DFT results

- gas-phase conversion of Ti(CH3O)Br3 to Ti(CH3O)2Br2 via protonolysis by CH3OH with release of HBr: PBE0-D3(BJ)//ωB97X-D3(BJ) (remark: the same calculation in ωB97M-V missed its lab check on transition metals' reaction enthalpies) ΔHr(T = 298 K) 2.9 kJ/mol
- ligand redistribution MoHF5(g) + SiH4(g) → MoH2F4(g) + SiH3F(g): PBE0-D3(BJ)//ωB97X-D3(BJ) (remark: not checked against measurements; a species has a lower, rearranged form) ΔHr(T = 298 K) -64.9 kJ/mol
- ligand redistribution NbHCl4(g) + BH3(g) → NbH2Cl3(g) + BH2Cl(g): ωB97M-V//ωB97X-D3(BJ) (remark: not checked against measurements) ΔHr(T = 298 K) 23.8 kJ/mol, ΔG_rxn (100 °C, 1 bar) 12.7 kJ/mol, ΔG_rxn (200 °C, 1 bar) 9.9 kJ/mol, ΔG_rxn (300 °C, 1 bar) 7.2 kJ/mol, ΔG_rxn (400 °C, 1 bar) 4.5 kJ/mol
- gas-phase conversion of PtCl2(CO)2 to Pt(CH3CH2O)Cl(CO)2 via protonolysis by CH3CH2OH with release of HCl: r2SCAN-D4//ωB97X-D3(BJ) (remark: the same calculation in ωB97M-V missed its lab check on transition metals' reaction enthalpies) ΔHr(T = 298 K) 64.6 kJ/mol
- the gas-phase protolysis Al(C2H5)2(OH) + H2O → Al(C2H5)(OH)2 + C2H6: r2SCAN-D4//ωB97X-D3(BJ) ΔHr(T = 298 K) -154.0 kJ/mol
- gas-phase conversion of WOFI3 to WOI4 via protonolysis by HI with release of HF: PBE0-D3(BJ)//ωB97X-D3(BJ) (remark: the same calculation in ωB97M-V missed its lab check on transition metals' reaction enthalpies) ΔHr(T = 298 K) 13.4 kJ/mol
- gas-phase protolysis Pt(CH3)3Cp + HBr → Pt(CH3)2CpBr + CH4: PBE0-D3(BJ)//ωB97X-D3(BJ) (remark: the same calculation in ωB97M-V missed its lab check on transition metals' reaction enthalpies) ΔHr(T = 298 K) -97.3 kJ/mol
- gas-phase Cp protonolysis RuEtCp(CO)2 + CH3CH2OH → Ru(CH3CH2O)(C2H5)(CO)2 + CpH: PW6B95-D3(BJ)//ωB97X-D3(BJ) (remark: the same calculation in ωB97M-V missed its lab check on transition metals' reaction enthalpies) ΔHr(T = 298 K) 165.8 kJ/mol